When the fcc Ir(111) / 2 atomic planes of rock-salt TiN(001) / fcc Ir(111) junction (listed from the bottom up, matched at 16:11:16 surface cells, strained by up to 2.4%, each crystal's close-packed rows turned from the last one's by 4° then 4°, the two leads twinned) is calculated with RPBE (remark: the same calculation in r2SCAN missed its lab check; an idealized interface), the work of adhesion (between the TiN and the upper Ir) is 1.17 J/m².